[DFT (PBEsol)] Pb2LaNaO6 [P4/mmm]: average DOS within approximately ±0.2 eV of the Fermi level = 0.184 states/eV per atom